Simulation summary

Task: estimate the MACE-MPA-0 (machine-learned potential) result for stannite Cu2HgGeS4 (#121) (-1.5% uniaxial strain along [110]).
Answer: E(ε) − E(0) 1.042 meV atom⁻¹ and uniaxial tensile stress (negative in compression) -1.077 GPa

Task: estimate the PET-OMAD-S+D3(BJ) (machine-learned potential) result for SiSSe (#46) (+2% biaxial strain in the (010) plane) (remark: doubtful: it relaxed to a cell whose proportions differ from the given one's by over 8%).
Answer: E(ε) − E(0) 2.997 meV atom⁻¹ and mean in-plane normal stress in the tension-positive convention 0.883 GPa

Task: estimate the DFT (r2SCAN) result for CsKBrI (#160) (+2% uniaxial strain along [0001], other dimensions held).
Answer: E(ε) − E(0) 1.016 meV atom⁻¹ and uniaxial tensile stress (negative in compression) 0.348 GPa

Task: estimate the MACE-MPA-0 (machine-learned potential) result for Gd3ScO (#221) (+2.4% biaxial strain in the (001) plane, other dimensions held) (remark: not the ground state).
Answer: E(ε) − E(0) 12.56 meV atom⁻¹ and mean in-plane normal stress in the tension-positive convention 3.314 GPa

Q: What does PET-OMat-S (machine-learned potential) give for MnCo2Sn3 (Cmmm) (+2% biaxial strain in the (100) plane, other dimensions held)?
A: The E(ε) − E(0) is 10.74 meV atom⁻¹ and the mean in-plane normal stress in the tension-positive convention is 4.543 GPa.

Task: estimate the DFT (r2SCAN) result for ordered Ge0.5Si2.5C (#25) (+1.2% uniaxial strain along [100]).
Answer: E(ε) − E(0) 1.525 meV atom⁻¹ and uniaxial tensile stress (negative in compression) 2.744 GPa

Q: What does DFT (PBEsol) give for Te (#152) (+3% shear strain between [0001] and [1-100]) (remark: doubtful: it relaxed to a cell whose proportions differ from the given one's by over 8%)?
A: The E(ε) − E(0) is 4.311 meV atom⁻¹ and the shearing stress (τ) is 1.467 GPa.

Task: estimate the DFT (LDA) result for MgZn3Se2Te2 (P3m1) (-3.6% biaxial strain in the (0001) plane).
Answer: E(ε) − E(0) 25.02 meV atom⁻¹ and mean in-plane normal stress in the tension-positive convention -4.324 GPa

Q: What does PET-OMat-S (machine-learned potential) give for GdTeSe2O (#129) (+2.4% shear strain between [100] and [001])?
A: The E(ε) − E(0) is 0.687 meV atom⁻¹ and the shearing stress (τ) is 0.399 GPa.

Task: estimate the DFT (r2SCAN) result for alpha-Al4SiC4 (+1.5% biaxial strain in the (0001) plane, other dimensions held).
Answer: E(ε) − E(0) 7.587 meV atom⁻¹ and mean in-plane normal stress in the tension-positive convention 6.986 GPa

Task: estimate the EAM (force field) result for Ta2CoAl3 (#166) (+0.5% uniaxial strain along [11-20]) (remark: doubtful: it relaxed to a cell whose proportions differ from the given one's by over 8%).
Answer: E(ε) − E(0) 0.119 meV atom⁻¹ and uniaxial tensile stress (negative in compression) 0.482 GPa

Q: What does rVV10 give for ordered WS1.5Te0.5 (#156) (-2% uniaxial strain along [11-20])?
A: The E(ε) − E(0) is 5.059 meV atom⁻¹ and the uniaxial tensile stress (negative in compression) is -4.079 GPa.